| formula | symmetry | system | functional | remark | result | expt. |
|---|---|---|---|---|---|---|
| calcium magnesium selenide (Ca₅MgSe₆) | C2/m, monoclinic | at 300 K | r²SCAN+rVV10 | - | lattice thermal conductivity (a) 6.8 W/(m K); lattice thermal conductivity (b) 6.4 W/(m K); lattice thermal conductivity (c) 6.8 W/(m K) | - |
| intermetallic Ta₂Ru₃Sn₂ | R3m, rhombohedral | - | r²SCAN+SOC | The undoped crystal's own electrons and holes change the coefficient by 10 μV/K or more up to 10¹⁹ per cm³ at 600 K and up to 10¹⁹ at 900 K, and the second set's often at heavier doping and lower temperature too. Those values hang on the gap, and on giving electrons and holes the same relaxation time. HSE06 gives these bands a gap of 0.84 eV | undoped Seebeck coefficient (a, 300 K) -363 μV/K; undoped Seebeck coefficient (a, 600 K) -86 μV/K; undoped Seebeck coefficient (a, 900 K) 38 μV/K; undoped Seebeck coefficient (c, 300 K) -243 μV/K; undoped Seebeck coefficient (c, 600 K) -196 μV/K; undoped Seebeck coefficient (c, 900 K) -117 μV/K | - |
| BaMn3(P2O7)2 | P21/c | - | r²SCAN+U | - | rms displacement at 298 K (P, a) 0.072 Å; rms displacement at 298 K (P, b) 0.078 Å; rms displacement at 298 K (P, c) 0.069 Å; rms displacement at 298 K (O, a) 0.094 Å; rms displacement at 298 K (O, b) 0.098 Å; rms displacement at 298 K (O, c) 0.094 Å | - |
| jervisite (NaScSi₂O₆) | - | at 600 K | DFT-r2SCAN | - | lattice thermal conductivity within one 100 nm grain (a) 2.1 W/(m K); lattice thermal conductivity within one 100 nm grain (b) 2.0 W/(m K); lattice thermal conductivity within one 100 nm grain (c) 3.8 W/(m K) | - |
| GeIrTe | P2₁/c, monoclinic | holes | HSE06+SOC | - | Seebeck coefficient at 300 K (doping 1e+18 per cm³) 516 μV/K; Seebeck coefficient at 300 K (doping 1e+19 per cm³) 322 μV/K; Seebeck coefficient at 300 K (doping 1e+20 per cm³) 150 μV/K; Seebeck coefficient at 300 K (doping 1e+21 per cm³) 54 μV/K | - |
| MgGa₂Te₃Se | P1, triclinic | - | r²SCAN+rVV10 and r²SCAN | signs depend on the cell's orientation | piezoelectric strain coefficient (d31) 0.5 pC/N; piezoelectric strain coefficient (d32) -0.2 pC/N; piezoelectric strain coefficient (d33) -0.4 pC/N; piezoelectric strain coefficient (d34) 0.9 pC/N; piezoelectric strain coefficient (d35) 0.8 pC/N; piezoelectric strain coefficient (d36) -5.4 pC/N | - |
| barium aluminum tantalum oxide (BaAlTaO₅) | C2/c, monoclinic | CB electrons | r²SCAN+SOC | - | Seebeck coefficient at 600 K (doping 1e+18 per cm³) -765 μV/K; Seebeck coefficient at 600 K (doping 1e+19 per cm³) -567 μV/K; Seebeck coefficient at 600 K (doping 1e+20 per cm³) -368 μV/K; Seebeck coefficient at 600 K (doping 1e+21 per cm³) -166 μV/K | - |
| Zn₃Sb₄O₆F₆ | I4̄3m, cubic | - | DFT-r2SCAN | - | bulk modulus 81 GPa | - |
| barium yttrium tungsten oxide (Ba₂YWO₆) | P4₂/m, tetragonal | - | r²SCAN+U | - | vibrational free energy (50 K) 52 meV/atom; vibrational free energy (100 K) 49 meV/atom; vibrational free energy (200 K) 35 meV/atom; vibrational free energy (298 K) 12 meV/atom; vibrational free energy (600 K) -97 meV/atom; vibrational free energy (1000 K) -298 meV/atom | - |
| rock-salt PbSe | Fm3̄m, cubic | - | r²SCAN and r²SCAN+rVV10 | - | electronic permittivity 17.6; ionic permittivity 180; refractive index 4.19; birefringence 0.000; reflectance below the gap 0.378; electronic polarisability 11.7 Å³ per formula unit | electronic permittivity = 24 (cubic), refractive index = 4.59 (at 3000 nm, average of several specimens, reflection) |
| CaZr4O9 | C2/m | electrons | r²SCAN+SOC | - | Seebeck coefficient at 600 K (doping 1e+18 per cm³) -606 μV/K; Seebeck coefficient at 600 K (doping 1e+19 per cm³) -408 μV/K; Seebeck coefficient at 600 K (doping 1e+20 per cm³) -212 μV/K; Seebeck coefficient at 600 K (doping 1e+21 per cm³) -42 μV/K | - |
| TlSc₃(BO₃)₄ | R32, rhombohedral | at 300 K | DFT-r2SCAN | - | frequency below which heat is carried in 100 nm grains (50%) 120 cm-1; frequency below which heat is carried in 100 nm grains (90%) 305 cm-1 | - |